interfacial Ni in the Ir(111)/Ta-TaN(0001) coincidence interface (Ta-terminated TaN, WC structure type) (one solute atom per 1.02 nm², matched at 16:13 surface cells, rotated by 13.9°, TaN strained by 2.7% and 2.7%) was studied in r2SCAN (remark: not checked against measurements; an idealized interface, with no sites tried inside the TaN; the host has moments that may be an artifact; the conductor would break within itself first), where its ΔE_seg (free surface) for a solute moving from a bulk Ir substitutional site onto the Ir fracture surface, negative if bound equals -0.27 eV.